1. amorphous InGaZnO4, In atom (bonded to 6 O; 3.05 Å from the defect) at interstitial H (charge -1; as a hydroxyl; nearest metals Ga at 2.7 Å, In at 2.8 Å, In at 2.8 Å, Zn at 2.9 Å and In at 2.9 Å): LAK on r2SCAN geometries (remark: such values missed their lab check, which had only other elements; a learned potential made the glass; it may ionize in a larger cell; metals trap two of the electrons, and in HSE06 such forms are almost never as stable as charge +1; the sign means little, as η is near 1) quadrupole coupling constant C_Q of ¹¹⁵In 164 MHz